Task: estimate the harmonic transition-state theory on optB88-vdW//rev-vdW-DF2 result for the reaction SiCl3OCH(CH2N(CH3)2)(CH3)* → dmap* + SiCl3* on Si-terminated NiSi2(111) (dmap: 1-dimethylamino-2-propoxide) (remark: the same calculation in rev-vdW-DF2 missed its lab check on barriers; a lower path, on which other bonds change too, may exist; only an estimate, as no saddle converged).
Answer: log10 of the forward rate constant in s⁻¹ (200 °C) -3.0, log10 of the forward rate constant in s⁻¹ (300 °C) -0.3, log10 of the forward rate constant in s⁻¹ (400 °C) 1.5, log10 of the backward rate constant in s⁻¹ (300 °C, per site at unit coverages) -6.9 and log10 of the reaction probability per collision from the gas (300 °C) -8.8

Task: estimate the rev-vdW-DF2//r²SCAN+rVV10 result for the etch step (*O)3Si(CH3) + HF(g) + HF(g) → (*O)3SiF + CH4(g) + HF(g) (HF replacing CH3, with a second HF as the proton's relay) on amorphous SiO2 with 4.1 Si-CH3 per nm² (at the Si that starts bonded to O at 1.61, O at 1.64, O at 1.66 and C at 1.84 Å, whose 1.84 Å bond breaks, 1.45 nm² cell) (remark: r2SCAN+rVV10 missed its lab check on barriers; a higher saddle may lie on the way; may include the release of crowding strain; one patch of a glass that a learned potential made; one site of one small amorphous model).
Answer: activation barrier (from the adsorbed state) 2.33 eV, transition-state energy (relative to the separated reactants) 1.42 eV and reverse barrier (from the adsorbed products) 3.45 eV

Task: estimate the ωB97M-V//ωB97X-D3(BJ) result for gaseous CHF2CF2CHF (remark: not checked against measurements).
Answer: adiabatic ionization energy 9.10 eV

Q: What does DFT-HSE06 give for the C_N-v_N associate in beta-trisilicon tetranitride (charge -1, spin 1/2, on the N site with 3 Si at a mean 1.73 Å and the N site with 3 Si at a mean 1.74 Å, about Cs symmetry, nucleus: N with 3 Si at 1.73 to 1.74 Å, 4.16 Å from the atom with the most spin, mean of 2 alike)?
A: The isotropic ¹⁴N hyperfine coupling a is 2.19 MHz, the axial ¹⁴N hyperfine coupling b (A∥ = a + 2b) is 0.20 MHz, the quadrupole coupling eQVzz/h of ¹⁴N is -2.35 MHz, the field-gradient asymmetry η is 0.15, the net spin on the atom (in its Voronoi cell) is 0.004 electrons and the net s spin on the atom (in its PAW sphere) is 0.001 electrons.